DFT results

Formula	Functional	Remark	Result
amorphous Si66La17Y17 oxynitride with 32% N	r2SCAN+rVV10	a learned potential made the glass	mass density 3.912 g/cc; Young's modulus of elasticity 104 GPa; cation coordination number (mean) 4.92; mean bond distance 2.035 Å; formation energy -2.64 eV atom⁻¹
amorphous Ga2O3–SnO2–In2O3 (35.1 mol% Ga2O3, 47.3 mol% SnO2, 17.6 mol% In2O3)	r²SCAN	a learned potential made the glass	static dielectric constant ε0 12.3